Simulation summary

Calculations on SnAs2S6 (space group R3) with a photovoltaic cell's simulation (drift-diffusion, with HSE06's gap and AMSET on r²SCAN's bands) yield a η_cell under solar irradiation of 7.67 %, a fill factor under solar illumination of 80 %, a Jsc/Pin under sunlight of 93 mA/W and a Voc (solar illumination) of 1.03 V.
Calculations on Ruddlesden–Popper Ti2Sr3O7 (space group I4/mmm) with a photovoltaic cell's simulation (drift-diffusion, with HSE06's gap and AMSET on r²SCAN+U's bands) yield a η_cell under solar irradiation of 0.213 %, a fill factor under solar illumination of 74 %, a Jsc/Pin under sunlight of 1 mA/W and a Voc (solar illumination) of 2.37 V.
Calculations on SbAs3Te6 (space group Cm) (light: sun, lifetime: 1, gap: HSE06, bands: semilocal, shift: 0.19) with a photovoltaic cell's simulation (drift-diffusion from r²SCAN+rVV10 and HSE06, with an input set by hand) (remark: with an input set by hand) yield a η_cell under solar irradiation of 4.65 %, a Voc (solar illumination) of 0.19 V, a Jsc/Pin under sunlight of 490 mA/W and a fill factor under solar illumination of 50 %.
With a photovoltaic cell's simulation (drift-diffusion, with HSE06's gap and AMSET on r²SCAN's bands), we obtain for Ga4SnSb2Te (space group I-42m) a η_cell under solar irradiation of 0.9 %, a fill factor under solar illumination of 34 %, a Jsc/Pin under sunlight of 425 mA/W and a Voc (solar illumination) of 0.06 V.
With a photovoltaic cell's simulation (drift-diffusion, with HSE06's gap and AMSET on r²SCAN's bands), we obtain for SbAsSe3 (space group Pnma) a η_cell under solar irradiation of 6.41 %, a fill factor under solar illumination of 60 %, a Jsc/Pin under sunlight of 357 mA/W and a Voc (solar illumination) of 0.30 V.
With a photovoltaic cell's simulation (drift-diffusion, with HSE06's gap and AMSET on r²SCAN's bands), we obtain for As2TeSe2 (space group C2/m) a η_cell under solar irradiation of 7.72 %, a fill factor under solar illumination of 62 %, a Jsc/Pin under sunlight of 380 mA/W and a Voc (solar illumination) of 0.33 V.
Calculations on alpha-GeS with a photovoltaic cell's simulation (drift-diffusion, with HSE06's gap and AMSET on r²SCAN's bands) yield a η_cell under solar irradiation of 10.0 %, a fill factor under solar illumination of 71 %, a Jsc/Pin under sunlight of 159 mA/W and a Voc (solar illumination) of 0.89 V.
With a photovoltaic cell's simulation (drift-diffusion, with HSE06's gap and AMSET on r²SCAN's bands), we obtain for Cd2SbAs2Cl (space group C2/c) a η_cell under solar irradiation of 10.74 %, a fill factor under solar illumination of 82 %, a Jsc/Pin under sunlight of 124 mA/W and a Voc (solar illumination) of 1.05 V.